Computed values

At the DFT (r2SCAN) level, a neutral vacancy on the Ca sublattice (V_Ca) in Ca2Pt4SnSi3 (P-4m2) (30-atom cell, from the pure elements) shows a formation energy of 3.61 eV.

At the optPBE-vdW level, a neutral vacancy on the As sublattice (V_As) (5-fold site) in La2Ir4InAs3 (P-4m2) (30-atom cell, from the pure elements) (remark: doubtful: it includes the strain energy of another functional's geometry) shows a formation energy of 2.67 eV.

At the hybrid DFT (HSE06) level, a neutral vacancy on the C sublattice (V_C) in TiCrC (R3m) (36-atom cell, from the pure elements) (remark: doubtful: it includes the strain energy of another functional's geometry) shows a formation energy of 1.61 eV.

According to PET-OMAD-S (machine-learned potential), neutral vanadium on the Mo site in V2MoAu (P4/mmm) (32-atom cell, from the pure elements) has a formation energy of 0.01 eV.

According to BEEF-vdW, a neutral vacancy on the H sublattice (V_H) in Ti3SnH (Pm-3m) (35-atom cell, from the pure elements) (remark: doubtful: it includes the strain energy of another functional's geometry) has a formation energy of 0.74 eV.

At the BEEF-vdW level, a neutral vacancy on the Y sublattice (V_Y) (next to 3 P and 3 S) in Y8P3S4 (C2/m) (30-atom cell, from the pure elements) (remark: doubtful: it includes the strain energy of another functional's geometry) shows a formation energy of 3.08 eV.

At the PET-OMAD-S (machine-learned potential) level, a neutral vacancy on the S sublattice (V_S) (site 4 of 4) in PbSn2ZnS4 (Cm) (32-atom cell, from the pure elements) shows a formation energy of 2.10 eV.

At the DFT (PBEsol) level, a neutral vacancy on the Si sublattice (v_Si) (next to 3 Ge, 4 Mo, 2 Si and 1 V) in VMo3Ge5Si3 (Pm) (24-atom cell, from the pure elements) shows a formation energy of 3.91 eV.

At the PET-OMat-S (machine-learned potential) level, neutral interstitial Ti (Ti_i) in Zr2TiN (Immm) (36-atom cell, from the pure elements) shows a formation energy of 3.57 eV.

At the MS-PBEl level, neutral Mg on the Zn site (Mg_Zn) (site 4 of 5) in MgZn5SSe5 (Pm) (24-atom cell, from the pure elements) (remark: doubtful: it includes the strain energy of another functional's geometry) shows a formation energy of -1.26 eV.

According to DFT (r2SCAN), neutral S on the C site (S_C) in MgSc4C2S (P-6m2) (32-atom cell, from the pure elements) has a formation energy of -2.24 eV.

According to DFT (r2SCAN), neutral Rh on the Sn site (Rh_Sn) in LaRhNiSnSb (P4/nmm) (30-atom cell, from the pure elements) has a formation energy of 1.01 eV.